{"compound": "Ru(0001)-(2×2)-O (hcp hollow, 1/4 ML)", "system": "band of the antisymmetric deformation of CH3 bonded to N (mixed with the umbrella of CH3 bonded to N; the 3rd highest in wavenumber of 3 such; one mode per cell) at the reacting site after the step SiMe3(NMe2) → SiMe3* + NMe2*, 1.0 nm² per periodic cell", "method": "rev-vdW-DF2", "remark": "not checked against measurements; the product may have lower forms", "IR intensity per cell with the field normal to the surface [km/mol]": 0.3}
{"compound": "cubic OsSi", "space_group": "Pm-3m", "system": "free-standing [100] NW (diameter 0.47 nm), 4 atoms/cell, cell formula Os₂Si₂, 300 K, I ∥ wire axis", "method": "PBEsol on rescaled r²SCAN geometries", "remark": "not checked against measurements; run without spin, though it may be magnetic", "ballistic conductance Gb [G₀]": 3.83, "G_ballistic/A [×10¹⁵ S/m²]": 1.72, "area-normalized ballistic conductance relative to bulk": 3.87, "bulk-normalized conductivity (CRTA, same τ as bulk)": 1.82}
{"compound": "cubic Rh", "space_group": "Fm-3m", "system": "Sc on a lattice site (ScRh)", "method": "r2SCAN", "Bader charge on Sc [e]": 1.57, "Sc magnetic moment [μB]": 0, "shortest Sc-Rh interatomic distance [angstrom]": 2.71}
{"compound": "Ir(C2H4)2Cp adsorbed on Ir(211)", "method": "r²SCAN+rVV10//rev-vdW-DF2", "remark": "the same calculation in rev-vdW-DF2 missed its lab check; an adsorbate's ring lies on the surface, and has nearly left its metal; some starts fell apart, so it may be short-lived", "formation energy (against Ir(C2H4)2Cp(g)) [eV]": -5.62, "formation energy relative to Ir(s), CH₄(g) and H₂(g) [eV]": 6.31}
{"compound": "a Si dangling bond (backed by one Ge, one O and one Si) near the interface of SiO2 on Si0.5Ge0.5(001) strained to Si", "system": "0.7 Å into the Si0.5Ge0.5 from interface 2, total charge -1, reaction: Si-H → bare Si + H in a nearby bond", "method": "r2SCAN", "remark": "one path at one site in one model; more than one step, with one saddle converged; the same calculation in HSE06 missed its lab check", "energy of the transition state relative to the neutral passivated site alone and an electron at the conduction edge of Si0.5Ge0.5 [eV]": 3.00}
{"compound": "cubic GaAs", "space_group": "F-43m", "system": "Cd_Ga at the Ga core of the 30° Shockley partial dislocation, Burgers vector 1/6⟨112⟩, line along ⟨110⟩, glide plane (111), core structure: glide set, with its core atoms paired along the line, one defect per 16.0 Å of line", "method": "HSE06 on r²SCAN geometries", "remark": "not checked against measurements; includes the potential of a charged line, which depends on the cell", "Fermi level above the bulk VBM at which the defect at the core changes between charge states +1 and -1 [eV]": 0.77}
{"compound": "amorphous Ga-Zn oxide (Ga:Zn = 5:1)", "system": "O atom (bonded to 3 Ga; 2.45 Å from the defect) at an O vacancy (charge +2; the missing O was bonded to 3 Ga; nearest metals Ga at 1.8 Å, Ga at 1.9 Å, Ga at 2.6 Å, Ga at 3.2 Å and Ga at 3.3 Å)", "method": "HSE06 on r²SCAN geometries", "remark": "such values missed their lab check; a learned potential made the glass; includes a lasting rearrangement of the glass", "¹⁷O NMR quadrupolar coupling parameter C_Q [MHz]": 6.80}
{"compound": "rutile (TiO₂)", "system": "Os substitutional on Ti (OsTi), spin magnetic moments of 3 and 2 μB in charge states +1 and 0, respectively", "method": "r2SCAN", "remark": "depends on the cell's size; this method missed its lab check", "charge-state transition level (+/0) referenced to the VBM [eV]": 1.69, "charge-state transition level (+/0) under the CBM [eV]": 0.52}